DFT results

Compound	Space group	Theory	Density of states within about 0.2 eV of the Fermi level [states/eV per atom]
Au5Zn4Al	P4/mmm	SCAN+rVV10	0.227